scalar-relativistic MP2 predicts that a two-atom system of uncharged O and Ge in free space (zero of energy at infinitely separated atoms, lowest electronic state obtained) (remark: not checked against measurements) has an interatomic potential at 0.15 Å of 8666.6 eV, an interatomic potential at 0.2 Å of 4935.1 eV, an interatomic potential at 0.25 Å of 3123.1 eV, an interatomic potential at 0.3 Å of 2114.8 eV, an interatomic potential at 0.35 Å of 1431.8 eV and an interatomic potential at 0.4 Å of 988.4 eV.
r2SCAN+rVV10 gives the etch step (*N)2(*NH)SiCl + H2O(g) → (*N)2(*NH)Si(OH) + HCl(g) (H2O replacing Cl) on (0001) face of beta-Si$_{3}$N$_{4}$ bearing 6.0 chlorine atoms and 6.0 NH groups per square nanometer (A$_{cell}$ = 1.50 nm²) a Si-O distance at the transition state (a bond that the reaction forms) of 1.86 Å, a Cl-H distance at the transition state (a bond that the reaction forms) of 2.01 Å, an oxygen–hydrogen separation in the transition state for the bond that breaks of 0.98 angstrom and a silicon–chlorine separation in the transition state for the bond that breaks of 2.57 angstrom.
r2SCAN with HSE06 band edges gives a substitutional In impurity at the Hf site (InHf) in HfZrO$_{4}$ (space group Cmmm) (chemical potentials referenced to the elemental phases) (remark: not checked against measurements) a defect formation energy at mid-gap of 6.06 eV and a most stable charge state with the Fermi level at midgap of -1 e.
r2SCAN meta-GGA gives a substitutional Ti impurity at the Ga site (TiGa) in α-GaN (in the q = +1 charge state) a separation between the titanium atom and each of its 4 nearest nitrogen atoms of 1.93 angstrom and a harmonic titanium–nitrogen stretch constant for the 4 closest nitrogen atoms of 12.3 eV/Å².